Calculated properties

According to PBEsol, Co replacing Ru in RuTlF6 (R-3) (site fraction 1/4) has a substitutional energy of 1.86 eV.

At the r²SCAN+SOC level, the (11-20) surface of YAuSi (P-6m2) (6.4 Å film) shows a calculated electronic band gap of 0.00 eV.

According to r2SCAN, scheelite-type SrMoO4 (I41/a) has a lattice parameter along the a axis of 5.411 Å and a lattice constant c of 11.98 Å. In the lab, SrMoO4 (I41/a) shows a = 5.371, c = 11.964 Å (tetragonal).

According to r²SCAN+rVV10, Ba2V3O9 (P21) (remark: doubtful: differences from other cells or methods may come from unequal k-meshes, smearings or other settings) has a largest atomic spin magnetic moment of 0.768 μB.

According to rVV10, I substituting for Se (site 5 of 5) in Zr2Sn3S5Se5 (P3m1) (1 in 15) (remark: doubtful) has a net spin magnetisation per cell of 0.353 μB and a largest atomic spin magnetic moment of 0.061 μB.

According to HSE06, Sc2Al3SiGe (Cm) has a formation energy from the elements of -0.54 eV/atom.

At the r2SCAN level, a nanosheet of MoTlOI4 (C2) (3 ML) (remark: not the ground state) shows a largest atomic spin magnetic moment of 0.477 μB.

At the r²SCAN+SOC level, La2PdZn4Ga3 (P-4m2) shows a DOS within ~0.4 eV of EF of 0.414 states/eV per atom.